DFT results

Rb2NaNbS4 (Fddd) | r²SCAN+rVV10 | theoretical Kane parameter Ep for the transition across the lowest direct bandgap: 0.02 eV
Hf2SiAs3 (P-4m2) | r²SCAN | volume per atom: 18.1 A^3/atom
La3Sc5O12 (Ia-3d) | HSE06+D3 | theoretical E_gap: 5.22 eV
HfTaN (P3m1), spin-orbit: if heavy | the Boltzmann equation for a metal (on r²SCAN's electron-phonon coupling, with PBEsol's spin-orbit correction) | phonon-limited electrical resistivity at 300 K: 21.64 μΩ·cm | minimum over directions of the phonon-limited resistivity ρ at 300 K (r2SCAN, with SOC correction if any): 15.60 μΩ·cm | resistivity anisotropy ρ_max/ρ_min (r2SCAN, with any spin-orbit correction): 1.72 | electron MFP at 300 K (r²SCAN, incl. SOC correction if any): 13.8 nm | Drude momentum relaxation time of electrons at 300 K in r2SCAN, with any spin-orbit coupling correction included: 20.1 fs | r2SCAN square-wire resistivity ρ (w = 8 nm, T = 300 K, any SOC correction included): 42.3 μΩ·cm
CaTi3O7 (Pnma) | r²SCAN+rVV10 | volumetric mass density: 3.55 g/cc | formation energy with respect to competing phases: 109 meV per atom | crystal binding energy relative to isolated atoms: 6.69 eV per atom
BaHf(PO4)2(201) (C2/m) | r²SCAN | γ_surf: 0.84 J/m²
MgAu2O4 (I41/amd) | r²SCAN+U | magnetization M: 0.00 μB/atom
SrGa2As2 (P2/m) | an optimally tuned hybrid (PBE-based, with a spin-orbit correction) | theoretical Eg,dir − Eg,fund (OT hybrid functional): 0.00 eV
KNa2AgO2 (Pnnm) | r²SCAN | bulk modulus B: 37 GPa
calcite-type AlBO3 | Boltzmann equation in the hybrid HSE06 | coherence (tunnelling) conductivity normalised to total κL at 300 K (HSE06 + BTE): 1.09 % | ratio of κL along the most conductive direction to that along the least conductive at 300 K (Boltzmann transport, HSE06): 1.06 | lattice contribution to the thermal conductivity at 300 K, minimized over direction (Boltzmann equation, HSE06 hybrid functional): 40.64 W/mK | phonon ⟨Γ/ω⟩ at 300 K (HSE06, BTE): 0.56 % | average lattice thermal conductivity at 300 K (HSE06): 42.2 W/mK
Na3GaS3 (P21/c) | r²SCAN | formation enthalpy: -1.24 eV per atom
MgMnTe2 (I-42d), temperature: 300 | Boltzmann equation in r²SCAN (remark: without scattering by spins) | r2SCAN direction-averaged lattice thermal conductivity κL at 300 K: 12.2 W/mK | worst-direction phonon thermal conductivity kph at 300 K (Boltzmann transport, r2SCAN): 11.89 W/mK | r2SCAN Boltzmann-transport lattice thermal conductivity anisotropy (highest/lowest direction) at 300 K: 1.04